When the neutral Si vacancy (next to 4 C) in GeSi3C3Sn in P3m1, No. 156 (supercell of 32 atoms) is calculated with r²SCAN, the mean outward shift of the defect site's first shell of neighbours is 0.235 Å and the largest shift of a host atom is 0.304 Å.
We ran PBE+D3(BJ) on a neutral In-on-Ga antisite (site 7 of 7) in InGa7Se8 in P3m1 (48-atom cell) and found that its mean outward shift of the defect site's first shell of neighbours is 0.139 Å and its largest shift of a host atom is 0.140 Å.
We ran PBE+D3(BJ) on a neutral Te vacancy (site 3 of 3) in Hf2ZrSe3Te3 in P3m1 (36-atom cell) and found that its mean outward shift of the defect site's first shell of neighbours is 0.009 Å and its largest shift of a host atom is 0.024 Å.
We ran r²SCAN on a neutral Ga-on-Ti antisite in TiGa3 in Pm-3m, No. 221 (supercell of 32 atoms) and found that its mean outward shift of the defect site's first shell of neighbours is -0.009 Å and its largest shift of a host atom is 0.009 Å.
When the neutral Ge vacancy (site 1 of 2) in Ge2SiN4 in Cc, No. 9 (supercell of 28 atoms) is calculated with PBE, the mean outward shift of the defect site's first shell of neighbours is -0.006 Å and the largest shift of a host atom is 0.108 Å.
We ran PBEsol on the neutral La vacancy in anti-ThCr2Si2-type La2BiO2 (supercell of 25 atoms) and found that its mean outward shift of the defect site's first shell of neighbours is 0.172 Å and its largest shift of a host atom is 0.423 Å.
We ran PBEsol on a neutral B vacancy in TaB in Fm-3m (32-atom cell) and found that its mean outward shift of the defect site's first shell of neighbours is 0.051 Å and its largest shift of a host atom is 0.051 Å.
We ran PBE+D3(BJ) on the neutral Bi vacancy (site 2 of 2) in kochkarite (PbBi4Te7) (supercell of 36 atoms) and found that its mean outward shift of the defect site's first shell of neighbours is -0.085 Å and its largest shift of a host atom is 0.225 Å.
We ran PBEsol on the neutral Si vacancy (site 1 of 6) in ZrTi3Si8 in Cm, No. 8 (supercell of 24 atoms) and found that its mean outward shift of the defect site's first shell of neighbours is -0.051 Å and its largest shift of a host atom is 0.271 Å.
When the neutral S vacancy (site 2 of 4) in WMo3S8 in Pmm2, No. 25 (supercell of 24 atoms) is calculated with PBE+D3(BJ), the mean outward shift of the defect site's first shell of neighbours is -0.031 Å and the largest shift of a host atom is 0.041 Å.
When the neutral C vacancy in LaNi2B2C in I4/mmm, No. 139 (supercell of 30 atoms) is calculated with PBEsol, the mean outward shift of the defect site's first shell of neighbours is 0.263 Å and the largest shift of a host atom is 0.263 Å.
We ran PBE on the neutral C vacancy in Zn5C2Te in P31m, No. 157 (-2% biaxial epitaxial strain on (0001) (ordered-phase indexing), 24-atom simulation cell) and found that its mean outward shift of the defect site's first shell of neighbours is -0.170 Å and its largest shift of a host atom is 0.310 Å.